DFT results

Within a collision-limit estimate on CCSD(T)//PBE0-D3(BJ), the gas-phase reaction BCl2(NH2) → BCl2 + NH2 (remark: not checked against measurements) is found to have a common logarithm of an upper bound on the high-pressure-limit rate constant in s⁻¹ at 200 °C of -42.9, a common logarithm of an upper bound on the high-pressure-limit rate constant in s⁻¹ at 300 °C of -32.1 and a common logarithm of an upper bound on the high-pressure-limit rate constant in s⁻¹ at 400 °C of -24.6. OH⁻-induced Si–C bond scission in Si(OSiH3)3–CH3 (low-k OSG cluster model) in aqueous solution (3 extra explicit H2O, [etchant] = 1 M, associative pathway) was studied in LC-ωPBE-D3(BJ)/SMD//B3LYP-D4 (remark: this method missed its lab check; B3LYP-D4 and ωB97M-V disagree, so the saddle may be misplaced), where its Gibbs energy of activation at 25 °C taken as the largest increase from the reactants or any preceding minimum equals 149.8 kJ/mol and its log10 of the pseudo-first-order Eyring rate constant per bond in s⁻¹ at 25 °C and 1 mol/L etchant equals -13.4. Within rev-vdW-DF2, the reaction Ru(acac)2(CO)2* → Ru(acac)(CO)2* + acac* on Ru(0001) precovered with 7.5 H per nm² (1.59 nm² cell, acac: acetylacetonate) (remark: this method missed its lab check on clean surfaces' barriers; the saddle is mainly another motion than the bond's breaking; the clean surface's value is doubtful) is found to have a difference in gas-referenced transition-state energy between the covered and clean surfaces (covered − clean) of 0.27 eV. An O atom (bonded to 1 In, 1 Ga and 2 Zn; 3.52 Å from the defect) at interstitial H (charge -1; as a hydroxyl; nearest metals Ga at 2.4 Å, Zn at 2.6 Å, In at 2.7 Å, In at 2.7 Å and Zn at 3.0 Å) in amorphous oxide with a metal composition of In:Ga:Zn = 1:3:6 was studied in r2SCAN (remark: such values missed their lab check; a learned potential made the glass; metals trap two of the electrons, and in HSE06 such forms are almost never as stable as charge +1; the sign means little, as η is near 1), where its ¹⁷O quadrupolar coupling constant C_Q equals 3.80 MHz and its η_Q equals 0.95. a single Al adatom on freestanding graphene with a six-atom vacancy where one complete ring is removed was studied in HSE06+rVV10 on r2SCAN+rVV10 geometries (remark: the same calculation in r2SCAN+rVV10 missed its lab check), where its E_sheet + E_free atom − E_sheet+atom at the most stable site equals 6.68 eV and its energy change from an adatom on the pristine sheet to the most stable site equals -5.55 eV. the gas-phase ion-pair formation e⁻ + SnH2(OMe2) → SnH2⁻ + Me2O⁺ + e⁻ was studied in CCSD(T)//ωB97X-D3(BJ) (remark: not checked against measurements), where its 0 K thermochemical threshold energy equals 9.41 eV. the surface reaction CH3NC(CH3)NCH(ads) + O(ads) → CH3NC(CH3)NC(ads) + OH(ads) on Ni(111) was studied in harmonic transition-state theory on rev-vdW-DF2 (remark: this method missed its lab check on barriers), where its 200 °C forward rate constant per site at unit coverages, log10(k/s⁻¹) equals 0.0, its 300 °C forward rate constant per site at unit coverages, log10(k/s⁻¹) equals 2.4, its 400 °C forward rate constant per site at unit coverages, log10(k/s⁻¹) equals 4.0 and its lg(k_rev/s⁻¹) at 300 °C, site-normalised, unit coverages equals 0.6. Within ωB97M-V//PBE0-D3(BJ), the gas-phase reaction GeH3(SiH3) → GeH2(SiH3) + H is found to have a bond dissociation enthalpy (BDE) at 298 K of 339.7 kJ/mol, a Gibbs free energy of reaction at 298 K and 1 bar of 302 kJ/mol, a Gibbs free energy of reaction at 500 K and 1 bar of 275 kJ/mol and a Gibbs free energy of reaction at 700 K and 1 bar of 248 kJ/mol. The reaction Si2H6(g) + H* → Si2H5* + H2(g) (exchange with a surface group; the molecule's Si atom gives one of its own H atoms to the leaving group, and takes the surface's) at a surface Si atom that is rebonded to a step on H-covered Si(001)-2×1 with rebonded SB steps (4.73 nm² cell) was studied in ωB97M-V//r2SCAN+rVV10 with a CCSD(T) cluster correction (remark: not checked against measurements), where its adsorption energy prior to reaction, negative for binding equals -0.51 eV, its net reaction energy including product desorption, from separated reactants to separated products equals -0.34 eV, its energy of reaction from isolated reactants to adsorbed products, before any product desorbs equals -0.42 eV and its energy needed to release the adsorbed product into the gas phase equals 0.08 eV. oxygen vacancy in amorphous Ga–Zn–O (Ga:Zn = 2:1) (averaged across sites) was studied in HISS (remark: a learned potential made the glass; not checked against measurements), where its E_a,min (single vacancy hop, q = +2) equals 0.91 eV. A Ga atom (bonded to 4 O; 2.66 Å from the defect) at an O vacancy holding two H (charge 0; as two H on metals; the missing O was bonded to 1 In, 1 Ga and 1 Zn; nearest metals Zn at 2.1 Å, In at 2.1 Å, Zn at 2.7 Å, Ga at 3.0 Å and Ga at 3.1 Å) in amorphous InGaZnO4 generated with a cooling rate of 3 K/ps was studied in LAK on r2SCAN geometries (remark: such values missed their lab check; a learned potential made the glass), where its ⁷¹Ga quadrupole coupling C_Q (eQV_zz/h) equals -19.0 MHz. lone scandium atom on a free-standing one-layer 1H-MoSe2 membrane with one missing Se atom in the top face (binding site reached from above, in-plane periodic sheet, 80 atoms per cell excluding the adatom) was studied in r2SCAN+rVV10, where its E_HOMO − E_vac (atom side) equals -4.88 eV and its energy of the lowest unoccupied state referenced to the atom-side vacuum level equals -4.29 eV.